Calculated properties

Formula; Space group; Theory; Remark; γ_surf [J/m2]
KBaPdTaO6(100) surface; F-43m; r2SCAN+rVV10; may be polar; 1.33